First-principles data

According to hybrid DFT (HSE06), the Ag interstitial in zinc blende aluminium arsenide (F-43m) has a minimum Ag–Al interatomic distance in charge state +1 of 2.60 Å and a minimum Ag–Al interatomic distance in charge state 0 of 2.57 Å.